{"compound": "ordered W0.5Mo0.5SeTe", "space_group": "P-6m2", "method": "PBE+D3(BJ)", "computed band-gap energy [eV]": 0.67}
{"compound": "anhydrite (calcium sulfate)", "space_group": "Cmcm", "method": "LDA", "computed band-gap energy [eV]": 6.10}